## C54 TiSi₂ with W substituted on Si sites at the (113) twin boundary, substituting on the most compressed Si site, one solute atom per 0.72 nm², with a the shortest axis and c the longest
r2SCAN results
remark: not checked against measurements
segregation energy relative to a substitutional site in bulk TiSi₂ (negative = favorable segregation): -0.35 eV